compound; symmetry; case; theory; remark; result
S8Se2Sn4Ti; C2/m; two-dimensional (2D) nanosheet, 1-layer; rev-vdW-DF2; -; enthalpy of formation -0.5 eV per atom
zinc tin antimonide ZnSnSb2; I-42d; substitutional P impurity at the Sn site (PSn), 1/8 substitution; r2SCAN meta-GGA; -; "⟨dNN⟩ (dopant site, 4-fold coordination) 2.675 Å; per-atom volume change ΔV/V0 -1.203 %"
Ca-Ir-In compound CaIrIn2; Cmcm; (001) surface, 8.0 Å thick; vdW-DF-C09; doubtful: it includes the strain energy of another functional's geometry; surface formation energy 1.3 J/m2
ordered Hf0.5Zr0.5NbN2; P3m1; (11-20) surface, 7.6 Å thick; HSE06 hybrid DFT; -; calculated bandgap energy 0.0 eV
ordered Sc0.5In0.25Al0.25N; P4mm; substitutional Pb impurity at the Sc site (PbSc) (site 2 of 2), 1/8 substitution; DFT-LDA; -; calculated ε(lowest unoccupied) − ε(highest occupied) 0.000 eV
Mn2CoAl; F-43m; -; vdW-DF; doubtful: the moment doesn't fit the electron count, so bands are partly filled on this k-mesh; largest local magnetic moment (spin contribution) 3.220 μB
magnesium lanthanum rhodium silicide MgLaRhSi2; I-4m2; (100) surface, 6.2 Å thick; vdW-DF-cx; -; near-Fermi-level density of states (DOS, window half-width ≈ 0.2 eV) 0.601 states/eV per atom
ZrCuAl2; C2/m; neutral Zr vacancy (20-fold site), 36-atom cell; r2SCAN+rVV10; -; near-Fermi-level density of states (DOS, window half-width ≈ 0.4 eV) 0.333 states/eV per atom
As3Sb5Sc10Se2; Pm; -; PET-OMAD-S (machine-learned potential); -; volume per atom 22 Å^3/atom
ordered Hf0.5Zr0.5N; P-6m2; substitutional Ta impurity at the Hf site (TaHf), 25% Ta doping; r2SCAN+SOC; -; near-Fermi-level density of states (DOS, window half-width ≈ 0.4 eV) 0.279 states/eV per atom
ruthenium manganese sulfide RuMn3S6; R-3; -; r2SCAN meta-GGA; not the ground state; "length of lattice vector a 6.044 Å; unit cell dimension c 16.33 Å"
Ti-Zn-Al compound Ti3ZnAl; C2/c; substitutional Hg impurity at the Al site (HgAl), 1/6 substitution; BEEF-vdW; -; near-Fermi-level density of states (DOS, window half-width ≈ 0.4 eV) 0.986 states/eV per atom